Computed values

formula  symmetry  case  lab value  functional  remark  result
cristobalite-type BAsO4  -  under 3 GPa  -  r2SCAN  -  CBM effective mass 0.63 m_e
AlB2N2P  P3m1  -  -  r²SCAN+SOC  doubtful: the gap is so narrow that the bands may be inverted  CBM effective mass 0.40 m_e
AuCu3-type LuPt3  -  -  -  PBEsol  -  density of states within about 0.2 eV of the Fermi energy 0.673 states/eV per atom; average Fermi velocity 4.042 10⁵ m/s; Drude ħω_p (rms average over x, y and z) 4.923 eV; ρ_0λ averaged over transport directions 10.23 10⁻¹⁶ Ω m²
cubic SrF2  Fm-3m, cubic  under 12 GPa  SrF2 (Fm-3m) at ambient pressure: bulk modulus 71.4 GPa (adiabatic)  PBEsol  -  bulk modulus 126 GPa
YRbS2  R-3m, rhombohedral  -0.8% biaxial strain parallel to (0001)  -  PBEsol  -  strain perpendicular to the (0001) plane 0.501 %
ScNi2In  Fm-3m  -  -  LDA  -  volume 14 Å³ per atom
AlTiRu2  P4/mmm, tetragonal  -  -  PBEsol  -  density of states within about 0.4 eV of the Fermi energy 0.570 states/eV per atom; mixing enthalpy with respect to Pm-3m RuAl and Pm-3m RuTi -46.62 meV atom⁻¹
NaCsS  P4/nmm, tetragonal  under 1 GPa  -  r2SCAN  -  CBM effective mass 0.62 m_e
GaBNP  P3m1, trigonal  -  -  PBEsol on HSE06 bands+SOC  -  orientation-averaged electron mobility at 300 K 1012 cm²/Vs; electron mobility (⊥ c, 300 K) 875.5 cm²/Vs; mobility of electrons parallel to the c axis at T = 300 K 1286 cm²/Vs; mean μ_e in the strained plane at 300 K 875.5 cm²/Vs; mobility of electrons along the normal to the strained plane at T = 300 K 1286 cm²/Vs; Tr(μ_h)/3 at T = 300 K 205.7 cm²/Vs
Mg2CaN2  P-3m1, trigonal  -1.6% biaxial strain parallel to (0001)  -  PBEsol  -  elastic stiffness coefficient c33 177.1 GPa; elastic stiffness coefficient c44 94.67 GPa; energy difference ΔE with respect to the unstrained lattice 5.500 meV atom⁻¹; average of the two in-plane principal stresses (tension taken as positive) -4.285 GPa; ν_H 0.222; longitudinal acoustic velocity (polycrystalline average) 8.586 km s⁻¹
2H-SnS2  P-3m1  -1% biaxial strain in the (0001) plane  -  PBE+D3  -  CBM effective mass 0.37 m_e
AlB2-type ScB2  -  under 20 GPa  -  LDA  -  density of states within about 0.2 eV of the Fermi energy 0.289 states/eV per atom; average Fermi velocity 6.241 10⁵ m/s